DFT (r2SCAN) predicts that a neutral chlorine-site vacancy in a sheet of AsSeCl (36 atoms/cell) (remark: doubtful) has a CBM depth below vacuum of 4.46 eV.